Relaxed structures from a DFT study of Zn2SnO4 (P4122) with Zr on 3.12% of the Zn sites (7.7×10²⁰ cm⁻³); periodic array of neutral dopants, site beside 6 O, at the undoped r2SCAN lattice

They can include metastable forms, forms that only their symmetry keeps from distorting, and reference structures, such as a clean host or a free molecule. Many lattices were held, and may come from another functional.

A doped cell (64 O, 16 Sn, 31 Zn and 1 Zr atoms), relaxed in r2SCAN on the undoped crystal's lattice:
112
Lattice="6.133 6.133 8.6148 6.133 -6.133 -8.6148 -6.133 6.133 -8.6148" pbc="T T T"
Zn 1.619 1.559 -13.961
O 1.564 -0.058 -12.872
Zn -1.567 1.566 -11.809
O 2.93 -1.582 -10.842
Zn 1.376 0.004 -10.769
Sn 1.424 3.061 -10.77
O 0.054 1.561 -10.708
O 2.925 1.574 -10.692
Zn 4.552 4.472 -9.761
Zn 4.572 -1.535 -9.707
Zn -1.545 4.546 -9.7
O 1.558 0.058 -8.679
O 1.579 2.923 -8.698
O 4.571 0.044 -8.552
Zn 0 1.384 -8.615
Sn 3.065 1.421 -8.62
O -1.539 6.159 -8.559
O 4.604 -3.266 -8.535
O -1.579 2.923 -8.532
O 4.559 2.919 -8.541
Zn 1.531 -1.531 -7.538
Zn 1.545 4.546 -7.53
O 6.086 -4.571 -6.542
Zn 4.765 0.018 -6.46
O -0.054 1.561 -6.521
O 3.218 1.581 -6.55
O 6.085 1.579 -6.524
Sn -1.424 3.061 -6.459
Sn 4.706 3.075 -6.47
Sn 4.668 -3.035 -6.43
O 3.19 -1.576 -6.394
O 6.071 -1.576 -6.411
O -2.916 4.558 -6.371
O -0.054 4.565 -6.391
O 3.204 4.575 -6.378
O 6.048 4.622 -6.432
Zn -1.363 6.128 -6.449
Zn 4.652 6.13 -6.352
Zn 1.567 1.566 -5.421
Zn 7.694 1.558 -5.385
Zn 1.533 7.691 -5.354
O 4.552 -2.935 -4.38
O 4.569 -0.059 -4.378
O -1.568 3.205 -4.379
O 4.565 3.215 -4.395
O -1.561 6.081 -4.361
Sn 3.066 -1.432 -4.319
Zn 6.135 -1.372 -4.305
O 7.694 -0.052 -4.253
O 1.566 -0.049 -4.285
Sn -3.059 4.704 -4.297
Sn 3.067 4.701 -4.296
Zn -0.002 4.761 -4.31
Zn 6.139 4.755 -4.308
O 4.567 6.084 -4.33
O 7.701 -2.928 -4.235
O 1.581 3.198 -4.235
O 7.707 3.212 -4.235
O 1.564 6.074 -4.237
Zn 4.6 1.558 -3.26
Zn -1.561 7.691 -3.23
Zn 1.481 -0.003 -2.263
O 2.929 -1.558 -2.237
O 6.187 -1.568 -2.224
O 9.049 -1.575 -2.244
Zn 7.496 -0.005 -2.165
Sn 1.465 3.098 -2.184
Sn 7.551 3.073 -2.163
O 0.062 4.557 -2.204
O 2.943 4.557 -2.221
O 6.191 4.579 -2.222
Zn 1.368 6.151 -2.155
O 0.047 1.561 -2.072
O 2.913 1.558 -2.076
O 6.182 1.563 -2.091
O 9.053 1.575 -2.051
O 0.047 7.712 -2.091
O 2.915 7.714 -2.065
Sn 1.427 9.208 -2.145
Zn 4.602 4.601 -1.076
O 7.672 0.026 -0.056
O 1.529 2.867 -0.08
O 7.688 2.947 -0.076
O 1.562 6.177 -0.063
O 1.574 9.052 -0.074
O 1.599 0.033 -0.005
O 10.667 0.033 0.005
Zr 0 1.267 0
Sn 3.163 1.436 -0.019
Zn 6.133 1.369 0
Sn 9.103 1.436 0.019
Zn 0 7.501 0
Sn 3.068 7.554 0.005
O 4.578 2.947 0.076
O 4.575 6.191 0.064
Zn 1.561 4.598 1.092
Zn 1.581 10.605 1.146
O 3.213 1.575 2.051
O 6.084 1.563 2.091
O 9.353 1.558 2.076
O 3.208 7.707 2.078
Sn 4.715 3.073 2.163
O 3.203 4.551 2.227
O 6.075 4.579 2.222
Zn 4.757 6.137 2.154
O 4.559 3.212 4.235
Sn 3.059 4.704 4.297
Zn 6.127 4.755 4.308
O 4.569 6.075 4.257
O 7.701 3.215 4.395
Zn 4.514 7.692 5.346
O 6.218 4.622 6.432

A doped cell (64 O, 16 Sn, 31 Zn and 1 Zr atoms), relaxed in r2SCAN on the undoped crystal's lattice:
112
Lattice="6.133 6.133 8.6148 6.133 -6.133 -8.6148 -6.133 6.133 -8.6148" pbc="T T T"
Zr 1.557 1.557 -13.999
O 1.566 -0.07 -12.901
O 2.911 -1.559 -10.846
Zn 1.371 -0.022 -10.692
O 0.075 1.56 -10.75
O 2.908 1.574 -10.691
Sn 1.425 3.087 -10.696
Zn 4.582 -1.551 -9.692
Zn -1.563 4.57 -9.692
Zn 4.583 4.567 -9.689
O 1.563 0.063 -8.657
O 1.575 2.921 -8.658
Zn -0.003 1.375 -8.607
Sn 3.078 1.424 -8.603
O 4.574 -3.222 -8.537
O 4.578 0.048 -8.549
O -1.563 2.923 -8.543
O 4.562 2.926 -8.538
O -1.563 6.184 -8.539
Zn 1.558 -1.55 -7.541
Zn 1.562 4.577 -7.523
O 6.063 -4.567 -6.482
Sn 4.633 -3.024 -6.481
Zn 4.768 0.01 -6.46
O -0.042 1.567 -6.522
O 3.219 1.576 -6.537
O 6.087 1.563 -6.517
Sn -1.416 3.061 -6.471
Sn 4.711 3.064 -6.466
Zn -1.333 6.102 -6.467
Zn 4.67 6.092 -6.48
O 6.09 -1.604 -6.394
O 3.188 -1.542 -6.38
O -2.926 4.561 -6.364
O -0.045 4.564 -6.394
O 3.207 4.557 -6.378
O 6.079 4.59 -6.393
Zn 1.567 1.567 -5.384
Zn 7.698 1.554 -5.393
Zn 1.554 7.698 -5.376
O 4.561 -2.926 -4.404
O 4.564 -0.045 -4.375
O -1.542 3.188 -4.389
O 4.557 3.207 -4.39
O -1.604 6.09 -4.375
O 4.59 6.079 -4.375
Sn 3.061 -1.416 -4.297
Zn 6.102 -1.333 -4.301
O 7.693 -0.073 -4.256
Sn -3.024 4.633 -4.287
Sn 3.064 4.711 -4.302
Zn 6.092 4.67 -4.289
Zn 0.01 4.768 -4.309
O 1.563 6.087 -4.252
O 7.711 -2.965 -4.216
O 1.567 -0.042 -4.246
O 1.576 3.219 -4.231
O 7.704 3.211 -4.223
Zn -1.55 1.558 -3.227
Zn 4.577 1.562 -3.245
Zn -1.54 7.69 -3.203
Zn 4.548 7.692 -3.225
O 2.923 -1.563 -2.225
O 6.184 -1.563 -2.229
O 9.054 -1.582 -2.242
Zn 1.375 -0.003 -2.162
Zn 7.501 0.007 -2.157
Sn 1.424 3.078 -2.165
O 0.048 4.578 -2.219
O 2.926 4.562 -2.231
O 6.19 4.577 -2.218
Zn 1.379 6.139 -2.154
Sn 1.429 9.203 -2.152
O 0.063 1.563 -2.112
O 2.921 1.575 -2.11
O 6.177 1.561 -2.092
O 9.057 1.573 -2.083
Sn 7.553 3.059 -2.141
O 0.059 7.697 -2.09
O 2.924 7.71 -2.073
Zn 4.567 4.583 -1.079
O 7.694 0.044 -0.062
Zn -0.022 1.371 -0.076
Sn 3.087 1.425 -0.073
O 1.574 2.908 -0.077
O 7.706 2.924 -0.071
O 1.564 6.192 -0.063
O 1.577 9.057 -0.08
O 1.56 0.075 -0.019
Zn 6.14 1.368 0.003
Sn 9.192 1.42 -0.013
Zn 0.006 7.512 0.001
Sn 3.07 7.562 -0.002
O 10.71 0.057 0.064
O 4.551 2.921 0.088
O 4.574 6.185 0.06
Zn 1.557 4.593 1.049
Zn 1.559 10.681 1.071
O 3.168 1.578 2.062
O 6.06 1.56 2.102
O 9.344 1.571 2.069
Sn 4.748 3.105 2.143
O 3.215 7.704 2.075
O 3.187 4.523 2.247
O 6.095 4.601 2.22
Zn 4.769 6.154 2.15
O 4.523 3.187 4.214
O 4.601 6.095 4.241
Sn 3.105 4.748 4.318
Zn 6.154 4.769 4.311
O 7.704 3.215 4.386
O 6.185 4.574 6.401
